InTlNSb (P3m1) by PBEsol -> theoretical density 8.184 g cm⁻³, average nearest-neighbor distance ⟨d$_{NN}$⟩ 2.383 Å, unit-cell edge length a 3.435 Å, cell parameter along the c axis 9.032 Å, average distance from the Tl site to its first coordination shell 2.377 Å